First-principles data

hydroxylated wurtzite ZnO(0001) with 5.6 bridging OH per nm², in which 3.7 OH per nm² have been swapped for Cl, removal of one surface atom as ZnCl2(g), surface unit cell of 1.08 nm² | HSE06//r2SCAN+rVV10 (remark: not checked against measurements; an upper bound; the polar slab has an unscreened field) | E_removal (easiest site found, any ligands from the surface) 3.19 eV